{"compound": "BiCa2Sb", "space_group": "No. 160", "method": "r²SCAN+rVV10", "states at the Fermi level per eV per atom of its element (Ca 3d)": 0.049, "states at the Fermi level per eV per atom of its element (Bi 6s)": 0.004, "states at the Fermi level per eV per atom of its element (Bi 6p)": 0.16, "states at the Fermi level per eV per atom of its element (Sb 5s)": 0.010, "states at the Fermi level per eV per atom of its element (Sb 5p)": 0.081}
{"compound": "Pd9CrZr2", "space_group": "No. 123", "method": "r²SCAN", "states at the Fermi level per eV per atom of its element (Zr 4d)": 0.34, "states at the Fermi level per eV per atom of its element (Cr 3d)": 1.34, "states at the Fermi level per eV per atom of its element (Pd 4d)": 0.15}